[MACE-MPA-0 (machine-learned potential)] Ti4PtNiAl6 (Imm2): lowest q = 0 optical phonon frequency ν_opt (minus sign if imaginary) = 77.59 cm⁻¹